Q: What does ωB97X-D3(BJ) give for gaseous VMe (name: methylvanadium)?
A: The V–C distance is 2.095 angstrom.